Crystal  Space group  System  Theory  Remark  Result
Ag<sub>4</sub>SrSb<sub>2</sub>  R-3m  r2SCAN lattice parameters and atomic positions  DFT (r2SCAN)  -  ⟨v<sub>F</sub>⟩ 6.33 ×10⁵ m/s
wurtzite GaN  P63mc  Li on Ga's site next to Si on Ga's site, charge -1, Cs symmetry, local vibrational mode: the highest of 5 found about its light atoms, mainly a stretch of N-Si  HSE06 at r2SCAN's lattice  further local modes may be missing  harmonic vibrational frequency 876 cm^-1
O interstitial defect in amorphous InGaZnO<sub>4</sub>, cooling rate = 270 K/ps  -  at a site where it rests at charge 0 as a peroxide ion, with O bonded to In at 2.17 Å, In at 2.23 Å, In at 2.24 Å, and O bonded to Ga at 1.90 Å, In at 2.25 Å  DD-PBE0  a learned potential made the glass; not checked against measurements, and a related check on crystals missed; a single hole may be bound too weakly; one site in one model; a lower form of another sort isn't counted  effective electron correlation energy (U) -0.84 eV
substitutional Si impurity at a lattice site 1.2 Å beneath the (110) surface of Rh  -  -  RPBE on rescaled rev-vdW-DF2 geometries  the same calculation in rev-vdW-DF2 missed its lab check on pure metals  reaction energy ΔE for host + Si(s) → Si-substituted host + Rh(s) -1.72 eV; E<sub>segr</sub> from a like site at 5.2 Å depth to this site (negative if exothermic) -0.38 eV
wet-etch step in which aqueous F⁻ breaks the Ge-H bond of the germanium model cluster GeH(GeH<sub>3</sub>)<sub>2</sub>-H  -  3 additional explicit water molecules, 1 M etchant, direct pathway without adduct formation  PBE0-D3(BJ)/SMD//B3LYP-D4  this method missed its lab check; ωB97M-V's barriers for Ge and SiGe are far above those from measured etch rates  effective activation Gibbs energy at 25 °C (maximum rise above the lowest preceding minimum, reactants included) 166.8 kJ mol⁻¹; log10 of the per-bond transition state theory rate in s⁻¹ at 25 °C in 1 M etchant -16.4
gaseous HfClBr2  -  name: dibromochlorohafnium  binary-encounter-Bethe (BEB) theory on Hartree-Fock orbitals with an ωB97M-V threshold  not checked against measurements; Hartree-Fock's electronic state may differ from DFT's  total electron ionization cross section at 50 eV 14.3 Å²; total electron ionization cross section at 70 eV 14.7 Å²; total electron ionization cross section at 100 eV 13.8 Å²; total electron ionization cross section at 200 eV 10.5 Å²; total electron ionization cross section at 500 eV 5.99 Å²; total electron ionization cross section at 1000 eV 3.58 Å²
the gas-phase dissociation Ni(CO)3(thf)⁻ (in loosely held pieces) → Ni(CO)3⁻ + THF  -  thf: tetrahydrofuran  ωB97M-V//ωB97X-D3(BJ)  not checked against measurements  fragmentation energy at 0 K 0.30 eV
gas-phase reaction e + CFCl<sub>2</sub>I → CCl<sub>2</sub>I + F⁺ + 2e  -  -  CCSD(T)//ωB97X-D3(BJ)  -  E<sub>th</sub> (thermochemical, 0 K) 21.72 eV
clean (111) surface of copper  -  C atom (bonded to H and 2 C; one of 4 alike) of intact adsorbed benzotriazole, surface concentration Γ = 1.14 nm⁻²  PBEsol ΔSCF on r2SCAN+rVV10 geometries  not checked against measurements  core-level C 1s binding-energy shift (relative to C bonded to H and 2 C in gaseous benzotriazole, 1.38 and 1.40 Å from its heavy neighbours, after adding the adsorbate-free surface's work function) -1.17 eV
β-Ga<sub>2</sub>O<sub>3</sub>  -  V<sub>Ga</sub>, 4-fold O-coordinated Ga site, mean distance 1.84 Å, total magnetic moment 1 μB for q = -2 and 0 μB for q = -3, metastable configuration for q = -2  HISS  one charge is never the lowest (negative U); the carrier changes its orbital on the way; the host also self-traps holes; such barriers missed their lab check, and real ones can be far lower  activation barrier for capture of a hole at charge -3, Marcus model 0.15 eV
NH<sub>2</sub>/OH/NH-terminated a-Si<sub>2</sub>N<sub>2</sub>O (1.7, 3.4 and 3.4 groups/nm², respectively)  -  etch step (*NH)2(*O)Si(OH) + HF(g) → (*NH)(*O)SiF(OH) + *NH2 (HF breaking the Si-N back bond), attack on the 1.73 Å bond of the Si with pre-reaction bonds to O (1.62, 1.66 Å) and N (1.70, 1.73 Å), in a cell of 1.18 nm²  transition-state theory on RPBE//r2SCAN+rVV10  r2SCAN+rVV10 missed its lab check on barriers; a higher saddle may lie on the way; its edge-sharing tetrahedra may be unusually reactive; one patch of a glass that a learned potential made; one site of one small amorphous model; the surface is metastable, as it has a lower form  log10 reaction rate (s⁻¹ per free site, from gas, 1 Torr, 250 °C) -3.4; log10 reaction rate (s⁻¹ per free site, from gas, 1 Torr, 600 °C) -1.2; log₁₀[k(25 °C)/s⁻¹] for reaction from the adsorbed complex -4.0; log₁₀[k(250 °C)/s⁻¹] for reaction from the adsorbed complex 3.0; log₁₀[k(600 °C)/s⁻¹] for reaction from the adsorbed complex 6.7
single Li atom on freestanding 1T-ZrS<sub>2</sub> monolayer with two S vacancies at nearest sites on opposite faces  -  -  RPBE on r2SCAN+rVV10 geometries  the same calculation in r2SCAN+rVV10 missed its lab check; the empty opening is metastable; a site away from the opening is lower  adsorption energy at the most stable site, relative to the isolated atom (positive = bound) 2.64 eV; most favorable site energy, adatom on the perfect sheet as reference 0.18 eV
unsupported 8-cation-layer (101) slab cleaved from ferroelectric o-ZrO<sub>2</sub> (Pca21)  -  c as the polar axis, biaxial strain of +1.5%, no adsorbates  r2SCAN+rVV10  not checked against measurements; it may have no barrier to the lower form; only metastable  mean cation Bader charge Q<sub>B</sub> in cation layer 1 from the positively polarised surface 2.59 e; mean cation Bader charge Q<sub>B</sub> in cation layer 2 from the positively polarised surface 2.67 e; mean cation Bader charge Q<sub>B</sub> in cation layer 3 from the positively polarised surface 2.68 e; mean cation Bader charge Q<sub>B</sub> in cation layer 4 from the positively polarised surface 2.68 e; mean cation Bader charge Q<sub>B</sub> in cation layer 5 from the positively polarised surface 2.69 e; mean cation Bader charge Q<sub>B</sub> in cation layer 6 from the positively polarised surface 2.68 e
non-crystalline In–Ga–Zn oxide with [In]:[Ga]:[Zn] = 1:3:2  -  O atom (bonded to 1 In and 2 Ga at 1.84 to 2.12 Å), pristine structure from quench run 3  DFT (r2SCAN)  such values missed their lab check; a learned potential made the glass  ¹⁷O quadrupolar coupling constant C_Q 5.65 MHz; electric field gradient asymmetry parameter 0.42
Al(C<sub>2</sub>H<sub>5</sub>)<sub>3</sub>F adspecies on the Al termination of Al<sub>3</sub>Ti(110)  -  -  rev-vdW-DF2  -  minimum bond length from adsorbed-species fluorine to surface aluminum 1.83 Å; length of the longest Al-C bond within the adsorbed species 2.04 Å; largest C-C bond length inside the adsorbate 1.54 Å; intramolecular Al–F bond length of the adsorbed species 1.89 Å
TiN(111), with a full layer of O in the places of the next N, and H on one O in three  -  reaction O-H* + MoCl5 → O-MoCl4* + HCl at a full inhibitor layer of trimethoxy(propyl)silane (bound by Si(nPr)(OMe)3 + H* → SiC5H13O2* + CH4O; 1.8 per nm²), 1.62 nm² cell  optB88-vdW//r2SCAN+rVV10  not checked against measurements; from a constrained structure, not a true saddle; the adsorbed precursor is ionized, so this holds only at about one per cell  energy barrier with respect to the adsorbed state 0.96 eV
unsupported 8-cation-layer (101) slab cleaved from ferroelectric o-HfO<sub>2</sub> (Pca21)  -  top and bottom surfaces each losing 2 O per 36 Å² cell and gaining 2 F per O lost, polar direction c  LDA on r2SCAN+rVV10 geometries  not checked against measurements  bulk energy of the parent phase with respect to monoclinic P21/c bulk 48.6 meV per cation
proton dissociation step [Co(NH<sub>3</sub>)(H<sub>2</sub>O)<sub>5</sub>]^3+ <=> [Co(NH<sub>3</sub>)(OH)(H<sub>2</sub>O)<sub>4</sub>]^2+ + H^+ in water  -  -  r2SCAN-D4/SMD//B3LYP-D4 with no outer waters and a literature proton hydration energy  the same calculation in ωB97M-V/SMD missed its lab check; the method's mean absolute error on like measurements is 4.0 log units  −log₁₀ K<sub>a</sub> (T = 25 °C) -5.6
2H-MoS<sub>2</sub> (P63/mmc) with 6.25% of the S atoms replaced by Br (2.3×10²¹ cm⁻³)  -  layered bulk, neutral dopants in a periodic supercell, undoped r2SCAN+rVV10 lattice parameters, without SOC  TASK on r2SCAN+rVV10 geometries  not checked against measurements; its carriers are neither clearly free nor bound; the conduction band edge is ill-defined  shift on doping of the fourth-lowest level into which the conduction band edge splits (majority spin) 0.056 eV; spectral weight of the fourth-lowest level into which the conduction band edge splits (majority spin) 11 %
non-crystalline In–Ga–Zn oxide with [In]:[Ga]:[Zn] = 3:1:2  -  O atom (neighbours Zn at 1.89 Å (which has 4 O), Zn at 1.92 Å (4 O), In at 2.04 Å (5 O)), defect-free quenched configuration #1, spectral broadening 1 eV, measured ZnO peak used as the energy calibration standard  r2SCAN with a full core hole  not checked against measurements; a learned potential made the glass  cross section at the 1st of 4 maxima in the O K-edge NEXAFS spectrum 0.75 Mb; O K-edge XAS peak cross-section (peak 2 of 4) 0.70 Mb; O K-edge absorption cross section at the 3rd of 4 peaks 0.48 Mb; photoabsorption cross-section σ at O K-edge peak 4 of 4 0.48 Mb
NiSi  Pnma  isolated 0.77 nm thick (100) slab, 12-atomic-layer slab, Si-terminated on both sides, unrelaxed spacing of 0.87 Å to the subsurface Ni layer, ordered F adlayer of 5.4 atoms/nm² on the top surface  PBEsol on rescaled r2SCAN geometries  not checked against measurements  surface binding energy per adsorbed F atom with respect to ½ F<sub>2</sub> (negative if favourable, not ZPE-corrected) -4.20 eV
Hf<sub>2</sub>Si<sub>2</sub>O<sub>5</sub>N<sub>2</sub> (amorphous)  -  reaction Hf-N + HF → Hf-F + H-N of one molecule with one Hf-N bond, molecule-free starting structure, one bond selected as typical: 2.21 Å long, 5 O and 1 N on the Hf to be attacked, 1 Si and 3 Hf on the outgoing N, whose other bonds lie at 99°, 104° and 120° to it  r2SCAN+rVV10  a learned potential made the glass  Bader charge on the attacked Hf atom 2.65 e; leaving N Bader charge -1.98 e
CH<sub>2</sub>NH_ads → CHNH_ads + H_ads on silicon-terminated tetragonal MoSi<sub>2</sub>(112)  -  -  harmonic transition-state theory on RPBE//rev-vdW-DF2  -  log10 of the forward rate constant in s⁻¹ at 200 °C 2.6; log10 of the forward rate constant in s⁻¹ at 300 °C 4.5; log10 of the forward rate constant in s⁻¹ at 400 °C 5.7; log10 of the backward rate constant in site⁻¹ s⁻¹ at 300 °C and unit coverages 7.0; log10 γ at 300 °C, γ = reaction probability per gas-surface collision -3.9
polar o-HfO<sub>2</sub> with 3.12% of the cations replaced by Ca and 1.56% of the O sites left vacant as compensation  -  stress-free, single Hf<sub>31</sub>CaO<sub>63</sub> special quasirandom structure, collective polarization reversal through the nonpolar tetragonal intermediate  r2SCAN+rVV10  this method missed its lab check; real films switch at far lower fields  E<sub>c</sub>,int from the path's maximum slope, forward direction 15.3 MV/cm; intrinsic coercive field from the maximum slope of the switching path, backward 12.5 MV/cm